HSE06 gives Mn1 P1 Sr1 (space group P4/nmm, #129) (at 3 GPa) (remark: doubtful: the cell isn't fully relaxed) a volume per atom of 21 Å^3/atom.
PET-MAD-S 1.6 (machine-learned potential) predicts that Ti2SiN (space group R-3m) has a volume per atom of 12 Å^3/atom.
HSE06 predicts that ZrVCu2Ga4 (space group P4mm) has a ΔE<sub>f</sub> of -0.2 eV per atom.
r²SCAN+rVV10 predicts that Bi4 Ge1 S1 Te6 (space group P-3m1, #164) has a hole effective mass m<sub>h</sub>* harmonically averaged over directions of 0.195 m0.
PBEsol predicts that Bi1 Lu1 O2 (space group R-3m, #166) (+1.5% uniaxial strain along [0001], other dimensions held) has an average DOS within approximately ±0.2 eV of the Fermi level of 0.133 states/eV per atom, an E(ε) − E(0) of 2.924 meV per atom and a tension-positive uniaxial stress of 3.911 GPa.
HSE06 gives S4 Sc4 Te3 (space group C2/m, #12) a ΔE<sub>f</sub> of -1.7 eV per atom.
mBEEF predicts that Al6 Ga2 Mn1 (space group P-62m, #189) (+1% uniaxial strain along [0001]) has a volume per atom of 15 Å^3/atom.
r2SCAN gives Mg7CuO8 (space group P4/mmm) a net spin moment of 0.1 μ_B/atom.